DFT results

When N on a lattice site paired with Au on a lattice site in Si (charge -1, spin 1/2, about Cs symmetry, nucleus: Au with 3 Si at 2.36 to 2.38 Å, part of the defect and with the most spin) is calculated with PBEsol on HSE06 geometries, the ∫(ρ↑ − ρ↓) dV over the atom's Voronoi cell is 0.168 electrons.